Simulation summary

We ran DD-PBE0 on HSE06 geometries on a pair made of Li on the Mg site and H in an interstitial position ($\mathrm{Li_{Mg}}$–$\mathrm{H_{i}}$) in B1 MgO (charge -1, spin 1/2, about C3v symmetry, nucleus: Mg with 6 O at 1.98 to 2.12 Å, 3.62 Å from the atom with the most spin, mean of 3 alike) (remark: this charge is never the stable one) and found that its ²⁵Mg nuclear quadrupole coupling constant is -6.90 MHz and its site spin magnetisation (Voronoi-cell integration) is 0.005 electrons.
When a pair made of C on the O site and Mg on the Hf site (CO–MgHf) in monoclinic HfO$_{2}$ in P2$_{1}$/c (charge -1, spin 1/2, on the O site with 3 Hf at a mean 2.08 Å, about C1 symmetry, nucleus: Mg with 6 O at 2.10 to 2.30 Å and 1 C at 2.34 Å, part of the defect, 2.34 Å from the atom with the most spin) is calculated with PBEsol on HSE06 geometries (remark: this charge is never the stable one), the ²⁵Mg nuclear quadrupole coupling constant is 3.70 MHz and the site spin magnetisation (Voronoi-cell integration) is 0.010 electrons.